Simulation summary

AlN, layered hexagonal, buckling suppressed by constraint, cation-site dopants Zn (8.33%) and Hf (8.33%), pinned to the wurtzite polymorph's (0001) surface mesh, biaxial in-plane strain of 0%, cation disorder from a single Al40Zn4Hf4N48 SQS
functional: r²SCAN+rVV10
effective coordination of Al atoms: 3.5
average bond length lav of Al: 1.832 Å
effective coordination of Zn atoms: 3.4
average bond length lav of Zn: 1.938 Å
effective coordination of Hf atoms: 4.2
average bond length lav of Hf: 2.008 Å

amorphous SiO2 with 4.1 F per nm², etch step (*O)3SiF + Cl(g) → (*O)2SiClF + *O• (Cl• breaking the Si-O back bond, from the Si side), at a site where one Si atom starts bonded to F at 1.56, O at 1.61, O at 1.62, O at 1.63 Å, 1.45 nm² cell
functional: transition-state theory on rev-vdW-DF2//r²SCAN+rVV10
remark: r2SCAN+rVV10 missed its lab check on barriers; one patch of a glass that a learned potential made; one site of one small amorphous model; semilocal DFT tends to lower or remove radicals' barriers; the surface is metastable, as it has a lower form; without the halogen atom's spin-orbit coupling
log10 r (r in s⁻¹ per free site) from the gas phase at 1 Torr, 25 °C: -7.1
log10 r (r in s⁻¹ per free site) from the gas phase at 1 Torr, 250 °C: -2.4
log10 r (r in s⁻¹ per free site) from the gas phase at 1 Torr, 600 °C: 0.2

short-circuited NbN(111)/wz-Al0.86Sc0.14N(0001)/NbN(111) heterostructure with each electrode terminated by its N plane, 8-cation-layer film, minority cations ordered in zigzag chains, rocksalt NbN electrodes strained to the film lattice, monodomain
functional: RPBE on r²SCAN+rVV10 geometries
remark: not checked against measurements; an electrode reconstructed; an interface reacted
out-of-plane electric field in the film (negative when opposite to the polarization): -3.2 MV/cm

Mo2C (Pbcn), Hf migration by the vacancy mechanism, on Mo's site, paired with a vacancy of Mo, axes a < c < b
functional: r2SCAN
Bader charge on Hf in the most stable configuration: 1.63 e
m_Hf, lowest-energy state: 0 Bohr magnetons
ground-state relaxation volume: 0.0 Å^3
minimum Hf-C distance in the ground state: 2.19 Å

non-crystalline In–Ga–Zn oxide with [In]:[Ga]:[Zn] = 1:3:6, Ga atom (bonded to 4 O; 2.67 Å from the defect) at interstitial H (charge -1; as H on metal; nearest metals Zn at 1.6 Å, In at 2.2 Å, Zn at 2.6 Å, Ga at 2.7 Å and Ga at 3.1 Å)
functional: LAK on r²SCAN geometries
remark: such values missed their lab check; a learned potential made the glass; usually not the lowest form at this charge; includes a lasting rearrangement of the glass
⁷¹Ga quadrupole coupling C_Q (eQV_zz/h): -13.6 MHz

manganese at the symmetric [1-10] tilt boundary Σ3 (112) of fcc copper, substitutional at Cu site, 3.19 solute atoms/nm²
functional: LDA
manganese solute magnetic moment: 3.49 Bohr magnetons

initially clean Au(111) after adsorption of 3.4 F atoms per nm², removal of one surface atom as AuF3(g), A = 0.87 nm² per surface cell
functional: RPBE//r²SCAN+rVV10
remark: not checked against measurements; an upper bound
E_rem, lowest value among the sites found, any ligands sourced from the surface: 1.93 eV

a-Si:H with C_H = 10 at.% (simulation cell: H12Si108), reaction Si-H + CH3OH → Si-OCH3 + H2 of one molecule with one Si-H bond, lowest located in a site search for this bond type
functional: rev-vdW-DF2 on r²SCAN+rVV10 geometries
remark: the same calculation in r2SCAN+rVV10 missed its lab check on reaction energies; a learned potential made the glass; some cells of the glass have a lower form
reaction energy (relative to the gas-phase molecule and pristine glass, by-product in the gas phase, negative if exothermic): -0.79 eV

one additional He atom incorporated in an amorphous TaN matrix, in one cell, at the most stable site, with nearby atoms N 2.16, N 2.30, N 2.33, N 2.41, Ta 2.49, Ta 2.65, Ta 2.97, Ta 3.01, Ta 3.06, Ta 3.09 Å away, without zero-point energy
functional: RPBE on rescaled r²SCAN geometries
remark: not checked against measurements; a learned potential made the glass
ΔE_sol,min per atom (He gas reference): 1.10 eV

clean Ru(0001), O atom (bonded to C and Ti) of intact adsorbed Ti(OiPr)4, surface concentration Γ = 0.63 nm⁻²
functional: r²SCAN on r²SCAN+rVV10 geometries
ground-state QTAIM charge of O: -1.15 e

reactant complex of the gas-phase abstraction Ir(Me-amd)(CO)2 + O → Ir(CH3NC(CH3)NCH2)(CO)2 + OH, triplet; Me-amd: N,N'-dimethylacetamidinate
functional: ωB97X-D3(BJ)
entropy minus the summed entropies of the isolated reactants, all at 1 bar and 298 K: -130.1 J/(mol K)
d(Ir–O) of the additional bond between the reactants: 2.05 Å
MBO(Ir–O) for the additional bond between reactants 1 and 2: 0.78
Hirshfeld partial charge summed over the first reactant's atoms: 0.30 e
total spin population on the atoms of the first reactant: 0.84

4H-SiC (P63mc), As on Si's site next to B on C's site, 4H polytype, charge +1, spin 1/2, on the quasi-cubic site of C and the quasi-cubic site of Si, about C1 symmetry, nucleus: Si with 3 C at 1.87 to 1.90 Å and 1 B at 2.00 Å, 2.0 Å from the atom with the most spin
functional: r²SCAN on HSE06 geometries
remark: probably depends on the cell's size
net unpaired spin inside the atomic Voronoi polyhedron: 0.054 electrons

ZrO2 (polar orthorhombic, No. 29) doped with La and Nb on 6.25% and 6.25% of the cation sites respectively, Zr28La2Nb2O64 SQS (one configuration), (001) film strained biaxially by -2%, collective polarization reversal, anions crossing the cation planes, Pbcm-mediated
functional: PBEsol
remark: not checked against measurements
activation barrier for ferroelectric switching: 104.2 meV per formula unit
ΔE(reversed − initial), same dopant site occupancy: 0.9 meV per formula unit
½ΔP on switching, c-axis component: 66.6 μC cm⁻²

intermediate in the gas-phase ligand-exchange reaction ZrF4 + SiH2Cl2 → ZrHF3 + SiHCl2F, total spin 0, having both the existing and the new bonds
functional: ωB97X-D3(BJ)
silicon–fluorine distance for the bond that the reaction forms: 1.68 Å
Si-F Mayer bond order (bond formed by the reaction): 0.88

the reaction Ir(MeCp)* → Ir(cyclo[C(CH2)CHCHCHCH])* + H* on Ir(211)
functional: harmonic transition-state theory on rev-vdW-DF2
remark: this method missed its lab check on barriers; an adsorbate's ring lies on the surface, and has nearly left its metal
lg(k_rev/s⁻¹) at 300 °C, site-normalised, unit coverages: -0.1

V_Si close to the interface between nitrided SiO2 and the polar faces of 4H-SiC, 1.3 Å into the 4H-SiC from interface 2, the C face, (000-1), of 4H-SiC against nitrided SiO2, at a site bonded to 2 C + 2 N
functional: HSE06
remark: one site in one model; a metastable level; the defect moves or rebonds away from this site; includes a wider rearrangement of the stack; not converged with the cell's size; this method missed its lab check
+1/0 CTL referenced to the VBM of amorphous SiO2: 3.81 eV
trap depth below the conduction band of amorphous SiO2, +1/0 transition: 3.66 eV

OH⁻-mediated Si–O bond scission in the SiO2 model cluster SiF3-OSiH3 in water, 4 extra explicit H2O, [etchant] = 1 M, associative pathway
functional: r²SCAN-D4/SMD//B3LYP-D4
remark: this method missed its lab check
Gibbs free energy of the fifth transition state (Si–O bond cleavage) relative to the separated reactants at 25 °C: -26.1 kJ/mol
relative free energy of the product complex (PC) at 25 °C, with the sum of the isolated reactants set to zero: -67.0 kJ/mol

ScAl (Pm-3m), diffusion of interstitial He
functional: r²SCAN+rVV10 + harmonic transition-state theory on rescaled r²SCAN geometries and vibrations
remark: not checked against measurements; most of the impurity would be trapped at vacancies, so a measured diffusivity would be lower
log₁₀ D (D in m²/s) at 100 °C: -11.7
log₁₀ D (D in m²/s) at 400 °C: -9.2
log₁₀ D (D in m²/s) at 800 °C: -8.1
Arrhenius activation energy Ea of diffusion at 400 °C: 0.42 eV
log10 of the diffusion pre-exponential factor D0 (m²/s) at 400 °C: -6.1

MgZnO2 (Pmc21), Pd on Mg's site, an ordered alloy
functional: HSE06
highest thermodynamically stable charge state: 2 e
minimum stable charge state: -1 e

Si (silicon) (Fd-3m), Pt on Si's site at the 90° Shockley partial, Burgers vector 1/6⟨112⟩, line along ⟨110⟩, glide plane (111), core structure: glide set, with the single-period reconstruction, one defect per 15.4 Å of line
functional: r2SCAN
remark: not checked against measurements
ε(+1/0) − E_VBM in the bulk: 0.25 eV
ε(0/-1) − E_VBM in the bulk: 0.66 eV

wurtzite gallium(III) nitride (P63mc), Mn replacing Ga complexed with Li replacing Ga, charge -2, spin 2, about Cs symmetry, nucleus: Ga with 4 N at 1.91 to 1.95 Å, 3.22 Å from the atom with the most spin
functional: DD-PBE0 on HSE06 geometries
remark: the isotropic part lacks core polarization
⁶⁹Ga isotropic hyperfine coupling: 13.2 MHz
⁶⁹Ga anisotropic hyperfine parameter b (A∥ = a + 2b): 0.81 MHz

clean Rh(111), band of the symmetric B-F stretch of F bonded to B (one mode per cell) at the reacting site before the step F* + BF2* → BF3 (earlier: BF3 dissociates at its bond to F), A_cell = 1.0 nm²
functional: rev-vdW-DF2
remark: such values missed their lab check in r2SCAN+rVV10
vibrational frequency in the harmonic approximation: 1007 1/cm

wurtzite AlN with Mg and Zr substituting for 25% and 25% of all cations, respectively, and confined to every second (0001) plane, fully relaxed Al24Mg12Zr12N48 supercell, single-domain
functional: PBEsol
remark: the same calculation in r2SCAN+rVV10 missed its lab check
piezoelectric charge coefficient (d33): 24.4 pm/V
piezoelectric charge coefficient (d31): -9.0 pm/V
piezoelectric charge coefficient (d15): -6.2 pm/V
effective thin-film piezoelectric constant d33,f, clamped in plane, along c: 12.60 pm/V

clean W(110), band of the symmetric W-O stretch of O bonded to C and two W (one mode per cell) at the reacting site after the step Ru(dmbd)(CO)3 → Ru(dmbd)(CO)2* + CO* (dmbd = 2,3-dimethylbutadiene), A_cell = 1.1 nm²
functional: r²SCAN+rVV10
remark: not checked against measurements; the product may have lower forms
integrated IR absorption intensity per cell, polarised along the surface normal: 1.8 km/mol

La:Hf0.5Zr0.5O2, monoclinic P21/c, with La on 6.25% of cation sites, compensating V_O on 1.56% and uncompensated V_O on 3.12% of O sites, fully relaxed Hf15Zr15La2O61 supercell, one special quasi-random structure
functional: HSE06 on r²SCAN+rVV10 geometries
remark: not checked against measurements
total energy relative to the ferroelectric orthorhombic phase (Pca21): -30.3 meV per formula unit

a single Au adatom at a close-packed step of Ni(100)
functional: RPBE
remark: the same calculation in r2SCAN+rVV10 missed its lab check on metal adatoms
adatom binding energy at the foot of the step, relative to the free atom (negative if bound): -3.023 eV

amorphous In-Ga-Zn oxide (In:Ga:Zn = 1:3:2), O atom (bonded to 2 In and 2 Ga; 3.28 Å from the defect) at an O vacancy (charge 0; the missing O was bonded to 1 In and 2 Zn; nearest metals Zn at 1.8 Å, In at 1.8 Å, Zn at 1.8 Å, In at 3.4 Å and In at 3.4 Å)
functional: HSE06 on r²SCAN geometries
remark: such values missed their lab check; a learned potential made the glass
¹⁷O quadrupolar coupling constant C_Q: -3.29 MHz

hexagonal La2O3 (P-3m1), interstitial S, in the lowest form on its migration path
functional: HSE06
remark: a rival form or path lies close; not checked against measurements
lowest eigenvalue of the elastic dipole tensor in charge state +2, with the Fermi level at the VBM (positive for lattice expansion): 9.6 eV
middle eigenvalue of the elastic dipole tensor, charge state +2, EF at the valence band maximum (positive for lattice expansion): 12.5 eV
P_max(q = +2, EF = E_VBM), largest eigenvalue of the elastic dipole tensor (positive = expansion): 22.1 eV

Fe at the Σ5 symmetric tilt grain boundary with [001] tilt axis and (210) GB plane in bcc Mo, ground-state solute position, one solute per 0.89 nm² of boundary
functional: r2SCAN
distance from the Fe solute to the nearest Mo atom: 2.46 Å
q_Bader of the Fe solute: -0.47 e
Hirshfeld-partitioned magnetic moment of solute Fe: 1.85 Bohr magnetons
volume of the Voronoi polyhedron around the Fe solute: 13.0 Å^3

substitutional yttrium on an tantalum site in a-Cu50Ta50, averaged over sites
functional: r2SCAN
remark: not checked against measurements; a learned potential made the glass; only 2 sites gave a value
site-substitution energy against elemental bulk Y and Ta: 0.98 eV

OH/H-terminated Ge(100)-(2×1) (one of each per dimer, all OH on the same side of the dimer row), Ti atom (in C9H21O3Ti; bonded to 3 O, and to O of the surface) of the adsorbed product of the step O-H* + Ti(OiPr)4 → O-Ti(OiPr)3* + iPrOH, surface concentration Γ = 0.78 nm⁻²
functional: r²SCAN on r²SCAN+rVV10 geometries
remark: the product may have lower forms; less sure, as electrons probably drifted into a level that the hole pulls down
Bader charge of Ti with the core hole (hole charge included): 1.99 e
number of electrons gained by the adsorbate on core-hole formation from Bader analysis, which overestimates the charge transfer: 0.47

gaseous SiF3(OMe), name: trifluoro(methoxy)silane
functional: binary-encounter-Bethe (BEB) theory on Hartree-Fock orbitals with an ωB97M-V threshold
remark: this method missed its lab check
maximum total electron-impact ionization cross section: 8.54 Å²